Within r²SCAN on HSE06 geometries, a defect pair of interstitial hydrogen and a scandium-for-zirconium substitution (Hᵢ–Sc_Zr) in m-zirconium dioxide (charge +1, spin 1/2, about C1 symmetry, nucleus: O with 2 Zr at 2.18 to 2.21 Å and 1 Sc at 2.27 Å, with the most spin) (remark: a lower, rearranged state exists) is found to have a quadrupole coupling eQVzz/h of ¹⁷O of -12.1 MHz and a net spin on the atom (in its Voronoi cell) of 0.700 electrons.